With RPBE on rescaled r2SCAN geometries, we obtain for the V_Si–C complex in Pd2Si (P-62m) (most stable of the nonequivalent Si vacancy sites, C neighboring 6 Pd) (remark: not checked against measurements) a binding energy E_b between the vacancy and the C interstitial (zero-point vibrations omitted, positive if binding is favourable) of 0.37 eV and a vacancy trap binding energy for the carbon interstitial (attraction positive, r2SCAN ZPVE included) of 0.40 eV.